First-principles data

PBEsol gives an N vacancy in a stack of amorphous HfO2 between TiN(001) electrodes with 5.2 more O per nm² (in the electrode's outer plane at interface 1, at a site bonded to 1 Hf + 5 Ti, 8.6×10¹³ per cm²) (remark: one site in one model; the defect moves or rebonds away from this site; not checked against measurements) a formation energy at the metal gate Fermi level, chemical potential from N2 molecules of 1.04 eV.